| formula | space group | case | method | remark | result |
|---|---|---|---|---|---|
| Al5Sb3Te3 | Pm | I substituting for Te (2-fold site), 1 in 9 | r²SCAN | - | energy of substitution 0.7 eV |
| tetragonal Ga5InSb6 | P-4m2, no. 115 | Hg substitutional on Ga (site 3 of 3), substitution level 1/10 | r2SCAN+SOC | doubtful: it includes the strain energy of another functional's geometry | energy of substitution 0.8 eV |
| tetragonal Zn2MgSSe2 | I-4m2, no. 119 | Te substitutional on Se, substitution level 1/10 | PBE0 | - | calculated max. energy gap near E_F 3.500 eV; calculated energy gap between occupied and unoccupied states 3.500 eV |
| tetragonal MgLiBN2 | I-4m2, no. 119 | (100) facet, 7.6 Å thick layer | SevenNet-0 (machine-learned potential) | - | specific surface energy 0.6 J/m^2 |
| tetragonal In5ZnRh2 | P42/m, no. 84 | (001) facet, 10.7 Å thick layer | vdW-DF3-opt2 | - | vacuum work function 4.4 eV |
| orthorhombic GaZr2Y | Cmcm, no. 63 | (110) facet, 4.2 Å thick layer | PBEsol | - | specific surface energy 1.6 J/m^2 |
| hexagonal SnPdU | P63/mmc, no. 194 | (10-10) facet, 4.3 Å thick layer | PBEsol+D3(BJ) | - | vacuum work function 4.6 eV |
| monoclinic ordered NiSe1.5S0.5 | C2/m, no. 12 | atomically thin sheet, layer count 1 | rVV10 | - | cleavage energy 0.6 J/m^2 |
| orthorhombic SnSiGe2C4 | I212121, no. 24 | - | LDA | doubtful: it includes the strain energy of another functional's geometry | mixing energy relative to SiGeC2 and SnGeC2 in the P-4m2 structure 2.511 meV per atom |
| trigonal Mo3TaSe7Te | P3m1, no. 156 | P substitutional on Te, substitution level 1/4 | r²SCAN | doubtful: the cells may differ in a second way, such as a distortion that only some of them made, so their differences needn't come from the stated change | DOS near E_F (about ±0.4 eV) 0.298 states/eV per atom |
| La2CrGa6 | Fm-3m | (110) surface, 12.6 Å film | PBEsol | not the ground state | vacuum work function 4.0 eV |
| tetragonal CdCs2GeTe4 | I-42m, no. 121 | (100) facet, 9.0 Å thick layer | PET-MAD-S 1.6 (machine-learned potential) | - | specific surface energy 0.2 J/m^2 |
| ScAg8 | I4/mmm | neutral Ag vacancy (next to 11 Ag and 1 Sc), 27-atom cell | HSE12s | - | DOS near E_F (about ±0.4 eV) 0.374 states/eV per atom |
| TaW5 | C2/m | (110) surface, 12.0 Å film | HSE06 | doubtful: it includes the strain energy of another functional's geometry | specific surface energy 4.2 J/m^2 |
| tetragonal MnRbP | P4/nmm, no. 129 | (100) facet, 13.4 Å thick layer | r²SCAN | - | specific surface energy 0.5 J/m^2 |
| orthorhombic Ni2LiNa3K2O4 | C222, no. 21 | - | HSE06 | doubtful | calculated band gap 2.9 eV |
| rhombohedral Co6Nb6Ta | R-3m, no. 166 | (10-11) facet, 8.4 Å thick layer | HSE06 | - | calculated band gap 0.0 eV |
| W8Cr | I4/mmm | (110) surface, 13.2 Å film | HSE06 | - | calculated band gap 0.0 eV |
| Ba2IrO4 | I4/mmm | Cs substituting for Ba, 10% Cs | PBEsol | - | DOS near E_F (about ±0.4 eV) 0.489 states/eV per atom |
| tetragonal Zn2NbTi | P4/mmm, no. 123 | neutral C interstitial, pure-element reservoirs, 32-atom supercell | PBEsol | - | defect formation energy -0.1 eV |
| monoclinic ErNa3Cl6 | P21/c, no. 14 | (010) facet, 3.6 Å thick layer | r2SCAN+SOC | - | valence band maximum below the vacuum level 6.9 eV |
| rhombohedral FeRuCrGe | R3m, no. 160 | neutral vacancy on the Ge sublattice, calculated in a cell of 32 atoms | r²SCAN | doubtful: the moment doesn't fit the electron count, so bands are partly filled on this k-mesh | total spin moment m_s of the cell 3.039 μB; maximum local spin moment 2.944 μB |
| Cs4Na2Li2TeSe3 | Fmm2 | - | LDA | - | mean atomic volume 30 A^3/atom |
| TiVN | P3m1 | neutral N vacancy, 27-atom cell | PBEsol | - | DOS near E_F (about ±0.4 eV) 0.669 states/eV per atom |
| tetragonal In2NiRh4Mg | P4/mmm, no. 123 | neutral Rh on the Ni site, calculated in a cell of 32 atoms | r²SCAN | - | average displacement of first-nearest-neighbor atoms away from the defect site 0.045 Å; largest displacement magnitude among host-lattice atoms 0.046 Å |
| Pt3Pd3GeSi2 | P3 | - | HSE06 | - | DOS near E_F (about ±0.4 eV) 0.156 states/eV per atom |
| hexagonal SnPdAg2 | P-6m2, no. 187 | (11-20) facet, 7.5 Å thick layer | r²SCAN | - | mean NN distance 2.774 Å; film thickness (nucleus to nucleus) 7.852 Å; shortest nearest-neighbor distance 2.609 Å |
| TaRh6Pt5 | Cmmm | - | vdW-DF-C09 | - | DOS near E_F (about ±0.4 eV) 1.152 states/eV per atom |
| hexagonal InZrSc | P63/mmc, no. 194 | (10-10) facet, 4.3 Å thick layer | r2SCAN+D3(BJ)-ATM | - | specific surface energy 1.6 J/m^2 |
| triclinic Fe13Si2 | P-1, no. 2 | Sn substitutional on Si, substitution level 1/4 | PBEsol | doubtful: it relaxed to a cell whose proportions differ from the given one's by over 8% | DOS near E_F (about ±0.4 eV) 0.867 states/eV per atom; degree of spin polarisation around E_F 16.11 %; total spin moment m_s of the cell 51.46 μB; maximum local spin moment 2.366 μB |
| triclinic cobalt(II) hexafluoroantimonate | P-1, no. 2 | atomically thin sheet, 2-layer stack | GAM | - | E_vac − E_CBM 7.4 eV |
| La2Sc2N2O3 | Cm | - | r²SCAN | - | mean atomic volume 16 A^3/atom |